First-principles data

## hexagonal UFeGa in P-62m, +0.8% strain applied along the [0001] axis
PBEsol results
cell volume per atom: 16 A^3/atom

## rhombohedral B$_2$PAs in R3m
GLLB-SC results
calculated band gap: 1.6 eV